Simulation summary

Eu4SSe2Te (Cmmm, orthorhombic) by DFT (PBEsol) → spin polarisation in the vicinity of the Fermi level 93.94 %, largest atomic spin magnetic moment 6.773 μ_B
RhHgTlI6 (P312, trigonal) by r2SCAN meta-GGA → hole effective mass (harmonic mean over directions) 0.821 mₑ
GaAl4CuO8 (R3m, rhombohedral) by HSEsol → frequency of the lowest Γ-point optical mode (negative values denote imaginary frequencies) 143.9 cm⁻¹
SnLu2MgO6 (R-3, rhombohedral), lattice fixed to that of MgLa2SnO6 by DFT (PBEsol) (remark: without LO-TO splitting) → highest optical phonon frequency at Γ 614 cm⁻¹
B20 rhenium monosilicide by DFT (PBEsol) → average DOS within approximately ±0.2 eV of the Fermi level 0.644 states/eV per atom
calcium pyrovanadate (P-1, triclinic), +2% (001) biaxial strain by r2SCAN meta-GGA → E_strain 5.537 meV atom⁻¹, average in-plane stress (tensile positive) 3.282 GPa
Cs5HBr4 (C2/m, monoclinic) by r2SCAN meta-GGA → CBM effective mass 0.90 mₑ
ZnGeS3 (R-3) by BLYP → theoretical minimum direct band gap 1.025 eV